Within r2SCAN, Be at an interstitial site in molybdenum hemicarbide (Pbcn) is found to have a Bader charge of Be of 1.09 e, a magnetic moment of Be of 0 μB, a relaxation volume of 7.0 Å³, a shortest Be-C distance of 1.98 Å and a shortest Be-Mo distance of 2.19 Å.
Within r2SCAN, vacancy-assisted Be migration in columbium (Im-3m) (substituting for Nb, as a complex with a vacant Nb site) is found to have a Bader charge of Be (at the transition state) of 0.06 e, a magnetic moment of Be (at the transition state) of 0 μB, a relaxation volume (at the transition state) of -13.5 Å³ and a shortest Be-Nb distance (at the transition state) of 2.71 Å.
A defect pair of a Be-on-Al substitution and a Ga-on-Al substitution in w-aluminium nitride (charge -1, atom: Be with 4 N at 1.82 to 1.84 Å, part of the defect) was studied in r2SCAN, where its Bader charge of Be (ground state) equals 1.71 e.
Within r2SCAN, vacancy-assisted Be migration in molybdenum (Im-3m) (substituting for Mo, as a complex with a vacant Mo site) is found to have a Bader charge of Be (at the transition state) of 0.70 e, a magnetic moment of Be (at the transition state) of 0 μB, a relaxation volume (at the transition state) of -11.2 Å³ and a shortest Be-Mo distance (at the transition state) of 2.67 Å.